Calculated properties

Q: What does r²SCAN+U give for hexagonal FeB3O6 [P63/mmc]?
A: The ρ is 2.42 g cm⁻³ and the ΔE vs. competing phases is 81 meV per atom.

Q: What does r2SCAN give for GaNbWO6 [P-1]?
A: The magnetic moment per atom is 0.0 μB per atom.

Task: estimate the HSE06 result for rhombohedral osmium dinitride [R-3].
Answer: computed band-gap energy 0.0 eV

Task: estimate the r²SCAN+rVV10 result for orthorhombic Ta3Si [Pnma] (spin-paired calculation).
Answer: formation energy per atom -0.5 eV atom⁻¹
Experimentally, Ta3Si (P42/n) has a formation enthalpy of -0.401 eV/atom (298 K).

Task: estimate the r2SCAN result for rhombohedral La3O4F [R-3m].
Answer: ρ 6.25 g cm⁻³, ΔE vs. competing phases 45 meV per atom and E_coh 6.82 eV atom⁻¹

Task: estimate the r2SCAN result for HfW2O6 [Pnnm].
Answer: computed direct band gap 0.86 eV

Task: estimate the HSE06 result for orthorhombic Zr3OsB4 [Pmmm].
Answer: B (HSE06) 247 GPa, shear modulus calculated with the HSE06 hybrid functional 203 GPa and HSE06 Young's modulus 478 GPa

Q: What does r2SCAN give for SnTeS4 [P2/c]?
A: The formation energy per atom is -0.2 eV atom⁻¹.

Q: What does r2SCAN give for tetragonal TiV4NiGa2 [P-4m2]?
A: The formation energy per atom is -0.3 eV atom⁻¹.

Task: estimate the r²SCAN+U result for tetragonal ZnCo2MnO4 [I-42m].
Answer: formation energy per atom -1.5 eV atom⁻¹

Task: estimate the r²SCAN+rVV10 result for orthorhombic MgRu2Se5 [Cmc21].
Answer: computed band-gap energy 0.6 eV

Q: What does r²SCAN+rVV10 give for orthorhombic ZnCrTiSe3S [Cmcm]?
A: The formation energy per atom is -1.1 eV atom⁻¹.

Task: estimate the PBEsol+DMFT at 600 K with a fixed double counting, paramagnetic result for trigonal K4MgTi4Te9 [P3m1] (double counting: fixed, kelvin: 600).
Answer: PM-state E_gap (DMFT) 0.0 eV, effective mass enhancement from dynamical mean-field theory 2.20, DMFT electronic specific heat coefficient per formula unit 157.6 mJ/(mol K²), maximum single-axis long-lived local moment of the paramagnetic phase from DMFT 0.90 μ_B and maximum instantaneous local moment along a single axis (DMFT) 1.67 μ_B

Task: estimate the HSE06 result for orthorhombic MgAl2Se4 [Pnma].
Answer: computed band-gap energy 3.1 eV

Q: What does r²SCAN+rVV10 give for zinc blende indium bismuthide?
A: The ρ is 7.10 g cm⁻³, the ΔE vs. competing phases is -39 meV per atom, the E_coh is 2.64 eV atom⁻¹ and the Fermi-level density of states is 0.02 per eV per atom.

Task: estimate the r²SCAN+rVV10 result for tetragonal Al2TiS4 [P4122].
Answer: volume 18 Å³ per atom

Task: estimate the r2SCAN result for the (001) surface of NaGaH4 [I41/a].
Answer: VBM depth below vacuum 6.6 eV

Q: What does r2SCAN give for orthorhombic iron tetraboride [Pnnm] (remark: the magnetic order is undecided)?
A: The magnetic moment per atom is 0.0 μB per atom.

Q: What does r²SCAN+rVV10 give for monoclinic Sr2Hf2S7 (101) [C2/m] (remark: perhaps lowered by a distortion)?
A: The surface energy is 0.5 J/m².

Task: estimate the r2SCAN result for tetragonal MgBeH4 [I41/a] (remark: the crystal is unstable).
Answer: H2 release energy -0.02 eV per molecule

Task: estimate the r2SCAN result for tetragonal NiPd2Cu5 [I4/mmm].
Answer: formation energy per atom 0.0 eV atom⁻¹

Task: estimate the r2SCAN result for the (10-11) surface of Ni12Be5AlSi6 [P3] (no spin).
Answer: surface energy 2.3 J/m²

Q: What does r2SCAN give for Rh(NO2)3 [R-3]?
A: The volume is 11 Å³ per atom.

Task: estimate the r2SCAN result for Sc2Mo3 [I4/mmm].
Answer: volume 19 Å³ per atom

Task: estimate the r2SCAN result for LaPtSb [F-43m].
Answer: relative energy of the ZrBeSi-type structure -39 meV per atom

Task: estimate the r²SCAN+U result for trigonal Mg5VO6 [P-3m1].
Answer: magnetic moment per atom 0.0 μB per atom

Task: estimate the r²SCAN+rVV10 result for monoclinic MnFeSnSe3 [P21/m].
Answer: magnetic moment per atom 0.0 μB per atom

Q: What does r2SCAN give for orthorhombic MnGaSi [Pnma]?
A: The magnetic moment per atom is 0.0 μB per atom.

Task: estimate the r2SCAN result for monoclinic silicon dioxide [C2/m] (spin-paired calculation).
Answer: computed band-gap energy 6.3 eV
Experimentally, SiO2 (hexagonal, P3121) has a band gap of 8.9 eV (direct).

Q: What does r2SCAN give for rhombohedral Hf2Ta4VW6 [R-3m]?
A: The volume is 18 Å³ per atom.

Task: estimate the optB86b-vdW result for rhombohedral Ra5Pb2Te4 [R-3m].
Answer: volume 44 Å³ per atom

Task: estimate the HSE06 result for rhombohedral CsGa3Te8Cl12 [R32].
Answer: computed direct band gap 2.28 eV and computed band gap in the presence of spin-orbit coupling 2.00 eV